Computed values

According to PBE, ordered Sn₀.₂₅Si₀.₇₅C in P-43m has a calculated largest gap near EF of 1.764 eV and a calculated E_LUMO − E_HOMO of 1.764 eV. As measured, Mg2GeO4 (spinel, Fd-3m) has an optical gap of 5.1 eV (film, spectroscopic ellipsometry). At the HSE06@PBE level, the point defect P_O (site 1 of 2) in Mg₂GeO₄ in P-3m1 (1 out of 16) (remark: doubtful) shows a calculated largest gap near EF of 1.100 eV. At the HSE06 level, Ti substituting for Sc in ScAlO3 in R32 (1 in 8) shows a calculated largest gap near EF of 3.065 eV, a calculated E_LUMO − E_HOMO of 2.819 eV, a total spin moment ms of the cell of 1 μB and a largest local spin magnetic moment μ_spin of 0.814 μB. At the HSE06@PBE level, the neutral point defect As_P in InAlPAs in Cc (32 atoms per supercell) shows a calculated largest gap near EF of 2.053 eV and a calculated E_LUMO − E_HOMO of 2.053 eV.